First-principles data

[PBEsol + Boltzmann transport with a constant mean free path] YAlGe [Cmcm], r2SCAN structure, axes a < c < b (remark: the same calculation in r2SCAN missed its lab check; a component's sign depends on the scattering that is assumed; so anisotropic that a polycrystal's value can lie far from the mean): ordinary R_H at 295 K (H ∥ a, low-field limit, negative if electron-like) = 0.311 ×10⁻¹⁰ m³/C, ordinary low-field Hall coefficient R_H for B ∥ b at 295 K (negative for electrons) = 0.133 ×10⁻¹⁰ m³/C, low-field ordinary R_H (295 K, H ∥ c) = 11.4 ×10⁻¹⁰ m³/C, orientationally averaged weak-field ordinary Hall coefficient at 295 K = 3.93 ×10⁻¹⁰ m³/C
[HSE06 + Boltzmann transport with a constant mean free path] Y3Os8B6 [Fmmm], r2SCAN structure, axes a < b < c (remark: the same calculation in r2SCAN missed its lab check): ordinary R_H at 295 K (H ∥ a, low-field limit, negative if electron-like) = 1.92 ×10⁻¹⁰ m³/C, ordinary low-field Hall coefficient R_H for B ∥ b at 295 K (negative for electrons) = 9.09 ×10⁻¹⁰ m³/C, low-field ordinary R_H (295 K, H ∥ c) = -3.19 ×10⁻¹⁰ m³/C, orientationally averaged weak-field ordinary Hall coefficient at 295 K = 2.60 ×10⁻¹⁰ m³/C
[LAK + Boltzmann transport with a constant mean free path] La1 Ni4 Si1 [No. 65], r²SCAN meta-GGA geometry, axes labelled b, a, c from longest to shortest (remark: the same calculation in r2SCAN missed its lab check): ordinary R_H at 295 K (H ∥ a, low-field limit, negative if electron-like) = -0.754 ×10⁻¹⁰ m³/C, ordinary low-field Hall coefficient R_H for B ∥ b at 295 K (negative for electrons) = -0.244 ×10⁻¹⁰ m³/C, low-field ordinary R_H (295 K, H ∥ c) = -3.23 ×10⁻¹⁰ m³/C, orientationally averaged weak-field ordinary Hall coefficient at 295 K = -1.41 ×10⁻¹⁰ m³/C
[r2SCAN + Boltzmann transport with a constant mean free path] RhZn13 [C2/m], r2SCAN structure, axes c < b < a (remark: this method missed its lab check; a component's sign depends on the scattering that is assumed; the bands' parts of the mean Hall coefficient nearly cancel, so unequal scattering could change even its sign): orientationally averaged weak-field ordinary Hall coefficient at 295 K = 1.02 ×10⁻¹⁰ m³/C
[r2SCAN + spin-orbit coupling + Boltzmann transport with a constant mean free path] Ir3Si [I4/mcm], r2SCAN structure (remark: the same calculation in r2SCAN missed its lab check; the mean Hall coefficient's sign depends on the scattering that is assumed): ordinary R_H at 295 K (H ∥ a, low-field limit, negative if electron-like) = 1.56 ×10⁻¹⁰ m³/C, low-field ordinary R_H (295 K, H ∥ c) = 3.43 ×10⁻¹⁰ m³/C, orientationally averaged weak-field ordinary Hall coefficient at 295 K = 2.18 ×10⁻¹⁰ m³/C
[LAK + Boltzmann transport with a constant mean free path] In9 K1 Ni2 [No. 191], r2SCAN-relaxed structure (remark: the same calculation in r2SCAN missed its lab check; a component's sign depends on the scattering that is assumed): ordinary R_H at 295 K (H ∥ a, low-field limit, negative if electron-like) = 0.311 ×10⁻¹⁰ m³/C, low-field ordinary R_H (295 K, H ∥ c) = -2.90 ×10⁻¹⁰ m³/C, orientationally averaged weak-field ordinary Hall coefficient at 295 K = -0.758 ×10⁻¹⁰ m³/C
[LAK + Boltzmann transport with a constant mean free path] L10 CuAu [No. 123], r2SCAN-relaxed structure (remark: the same calculation in r2SCAN missed its lab check; the lattice has imaginary phonons at 295 K in one or more functionals): ordinary R_H at 295 K (H ∥ a, low-field limit, negative if electron-like) = -0.629 ×10⁻¹⁰ m³/C, low-field ordinary R_H (295 K, H ∥ c) = -0.515 ×10⁻¹⁰ m³/C, orientationally averaged weak-field ordinary Hall coefficient at 295 K = -0.591 ×10⁻¹⁰ m³/C
[RPBE + Boltzmann transport with electron-phonon scattering] AlB2-type NbB2 (remark: the same calculation in r2SCAN missed its lab check on Hall coefficients for a constant mean free path): ordinary R_H at 295 K (H ∥ a, low-field limit, negative if electron-like) = -1.10 ×10⁻¹⁰ m³/C, low-field ordinary R_H (295 K, H ∥ c) = -0.631 ×10⁻¹⁰ m³/C, orientationally averaged weak-field ordinary Hall coefficient at 295 K = -0.945 ×10⁻¹⁰ m³/C, phonon-limited μ_H at 295 K (from directional averages) = 9.6 cm2/V·s